Computed values

Q: What does HISS give for a complex of H at an interstitial site and an O monovacancy in m-hafnium oxide (on the O site with 4 Hf neighbours at a mean 2.20 Å, net spin 0 μB at charge -1 and 1 μB at charge -2) (remark: the host also self-traps holes; such values missed their lab check)?
A: The vertical emission energy for radiative hole capture at charge state -2 is 5.33 eV.